DFT results

compound	space group	case	theory	result	experiment
GaAl3N4	Cm	Cm order	r2SCAN	density ρ 4.029 g/cm3; average nearest-neighbor distance 1.894 Å	-
Al₂Mo₃Ti₃C₄	P3m1	-	r2SCAN	density ρ 5.965 g/cm3; average nearest-neighbor distance 2.219 Å; cell parameter a 3.032 Å; lattice constant c 18.65 Å; mean first-shell distance at the Mo site 2.152 Å	-
TaGeSi	I4mm	-	PBE	density ρ 9.972 g/cm3; average nearest-neighbor distance 2.735 Å; cell parameter a 3.345 Å; lattice constant c 8.382 Å; average Ta-site bond length (10 nearest neighbors) 2.755 Å	-
Al₂B₂N₃As	R3m	-	PBE+D3(BJ)	density ρ 3.927 g/cm3; average nearest-neighbor distance 1.744 Å; cell parameter a 2.754 Å; lattice constant c 37.19 Å; mean first-shell distance at the As site 2.178 Å	-
RuCoGeSi	P4mm	-	PBE	density ρ 8.246 g/cm3; average nearest-neighbor distance 2.388 Å; cell parameter a 3.152 Å; lattice constant c 5.285 Å; average Ru-site bond length (10 nearest neighbors) 2.675 Å	-
CsCl-type CoSi	Pm3̄m	-	PBEsol	density ρ 6.935 g/cm3; average nearest-neighbor distance 2.383 Å; cell parameter a 2.752 Å; minimum Co–neighbor distance d_min 2.383 Å	CoSi (cubic, P213): density 6.6 g/cm³
PbSi₂CGe₂	P3m1	-	PBEsol	density ρ 6.420 g/cm3; average nearest-neighbor distance 2.288 Å; cell parameter a 3.201 Å; lattice constant c 12.26 Å; average Pb-site bond length (4 nearest neighbors) 3.173 Å	-
IrWO₄	P6̄m2	-	PBE+D3(BJ)	density ρ 10.23 g/cm3; average nearest-neighbor distance 2.074 Å; cell parameter a 2.885 Å; lattice constant c 9.909 Å; average Ir-site bond length (6 nearest neighbors) 2.080 Å	-
Zn₂MgTe₃	P6₃mc	-	PBEsol	density ρ 5.019 g/cm3; average nearest-neighbor distance 2.653 Å; cell parameter a 4.354 Å; lattice constant c 21.68 Å; average Mg-site bond length (4 nearest neighbors) 2.748 Å	-
perovskite KZnF3	Pm-3m	-2% uniaxial strain along [001]	PBEsol	density ρ 4.047 g/cm3; average nearest-neighbor distance 2.182 Å; shortest F–X distance (X in the first shell) 1.989 Å; maximum distance from F to its first-shell neighbors 2.041 Å; avg. transverse strain εT 0.571 %	unstrained KZnF3 (cubic perovskite, Pm-3m): density 4.024 g/cm³ (295 K, X-ray density)
Zr₂PbBaO₆	Cmcm	-	r2SCAN	density ρ 7.097 g/cm3; average nearest-neighbor distance 2.217 Å; cell parameter a 8.346 Å; b 8.332 Å; lattice constant c 8.386 Å; average Pb-site bond length (4 nearest neighbors) 2.669 Å	-
WHfO₄	P4/mmm	-	PBE	density ρ 11.28 g/cm3; average nearest-neighbor distance 2.151 Å; cell parameter a 3.572 Å; lattice constant c 4.919 Å; average W-site bond length (4 nearest neighbors) 2.143 Å	-